Simulation summary

DFT-PBE predicts that Rh3Nb in Pm-3m (on the lattice of HfRh3) has a density of states N(E) averaged over approximately EF ± 0.2 eV of 0.585 states/eV per atom and a Fermi-surface average of vF of 5.069 10⁵ m/s.
PET-OMAD-S (machine-learned potential) predicts that a 2D sheet of Sn2SSe (+1.2% uniaxial strain along a shortest lattice vector) has an energy difference ΔE with respect to the unstrained lattice of 0.480 meV/atom and a uniaxial stress as force per unit width (positive for tension) of 0.293 N/m.
DFT-PBEsol gives LiBiS3 in R-3c a min. optical phonon freq. at Γ (imag. as negative) of -110.2 cm-1.
AM05 predicts that Co2Mn2N in P4/mmm (-1% biaxial strain in the (110) plane) has a magnetic moment per atom of 1.21 μB/atom.